Simulation summary

When URb2SCl5 [I4mm] is calculated with r²SCAN+U shifted to the HSE06 gap, the static refractive index n(0) is 1.82, the high-frequency dielectric constant ε∞ is 3.30, the real part of the complex refractive index at 589 nm is 1.88, the long-wavelength birefringence is 0.153, the birefringence at 589 nm is 0.200 and the Abbe coefficient is 15.

We ran r²SCAN shifted to the HSE06 gap on lithium radium rhenium oxide (LiRa2ReO6) [Fm-3m] and found that its static refractive index n(0) is 2.21, its high-frequency dielectric constant ε∞ is 4.87, its real part of the complex refractive index at 589 nm is 2.31, its Abbe coefficient is 15, its absorption threshold for vertical transitions at α = 1 μm⁻¹ is 3.65 eV and its calculated excess of the optical onset over the energy gap is 0.33 eV.